At the PET-OMat-S (machine-learned potential) level, neutral interstitial C in NiCoSi4 [P4/mmm] (24-atom cell, from the pure elements) shows a defect formation energy of 3.8 eV.

At the rSCAN level, a neutral Ga vacancy (site 3 of 3) in Ga5BAs6 [Pmm2] (24-atom cell, from the pure elements) (remark: doubtful: it includes the strain energy of another functional's geometry) shows a defect formation energy of 3.4 eV.